Calculated properties

HSE06 predicts that CsRb2InBr2Cl2 in P2/m, no. 10 (remark: doubtful: the cell and its end members may not have kept one structure) has a mixing enthalpy with respect to P2/m CsRb2InBr4 and P2/m CsRb2InCl4 of 12.32 meV per atom.
GW (G0W0@r2SCAN) predicts that Cs2IF in P4/mmm, no. 123 has a calculated band gap Eg of 6.5 eV.